Computed values

We ran rev-vdW-DF2 on CH3C(C)CHC(CH3)CH2O adsorbed on Ru(0001) (remark: this method missed its lab check) and found that its E_f [CH4(g)/H2O(g)/H2(g) reference] is 4.76 eV.
We ran rev-vdW-DF2 on Mo(N(CH3)2)3 adsorbed on Mo/N-terminated β-Mo2N(001) (remark: this method missed its lab check) and found that its formation energy w.r.t. Mo(s) + CH4(g) + NH3(g) + H2(g) is 2.88 eV.
We ran r2SCAN+rVV10//rev-vdW-DF2 on CH3O on Rh(211) (remark: the same calculation in rev-vdW-DF2 missed its lab check; the slab's lower magnetic state isn't used) and found that its E_f [CH4(g)/H2O(g)/H2(g) reference] is 0.38 eV.
When MoCp(CO) adsorbed on Mo(110) is calculated with r2SCAN+rVV10//rev-vdW-DF2 (remark: the same calculation in rev-vdW-DF2 missed its lab check; close to its periodic image, so may depend on the cell's size), the formation energy w.r.t. Mo(s) + CH4(g) + H2O(g) + H2(g) is 5.54 eV.
When Ni(dmap) adsorbed on Ni-terminated δ-Ni2Si(100) (axes b < a < c) (dmap: 1-dimethylamino-2-propoxide) is calculated with optB88-vdW//rev-vdW-DF2 (remark: the same calculation in rev-vdW-DF2 missed its lab check), the reaction energy of formation from solid nickel and the gases CH4, H2O, NH3 and H2 is 2.53 eV.
We ran DD-PBE0 on fluorine substituting for oxygen in amorphous InGaZnO4 (at an O site originally bonded to Ga at 1.83 Å, Zn at 1.93 Å, Zn at 1.96 Å, Fermi level at the conduction band minimum, against ½F2 and ½O2) (remark: a learned potential made the glass; not checked against measurements; one site in one model) and found that its formation energy at charge +1 is -0.50 eV.
When F on O's site in amorphous In-Zn oxide (In:Zn = 1:2) (at an O site originally bonded to Zn at 2.02 Å, Zn at 2.04 Å, In at 2.09 Å, In at 2.16 Å, Fermi level at the conduction band minimum, against ½F2 and ½O2) is calculated with HSE (remark: a learned potential made the glass; not checked against measurements; one site in one model), the formation energy at charge +1 is -1.49 eV.
We ran optB88-vdW//rev-vdW-DF2 on CH2OH/IrAl(110) with mixed Al/Ir termination (remark: the same calculation in rev-vdW-DF2 missed its lab check) and found that its E_f [CH4(g)/H2O(g)/H2(g) reference] is 0.69 eV.